Simulation summary

* wurtzite SiGe (11-20) surface, H-passivated thin film, t = 5.9 Å: PBEsol (remark: doubtful: it includes the strain energy of another functional's geometry) surface energy relative to the bulk and H2 molecules 0.255 J/m²
* PbZnO2 [P2_1/m, no. 11]: r2SCAN formation energy -1.29 eV/atom
* TaW, film, in (100) orientation,, about 8 Å thick, with titanium in place of the outermost tantalum: r2SCAN work function 3.73 eV
* PtNi2CuAl6 [P3m1, no. 156], substitutional Si on the Al site (Si_Al) (next to 6 Ni), 1 in every 18 substituted: r2SCAN substitution energy 0.51 eV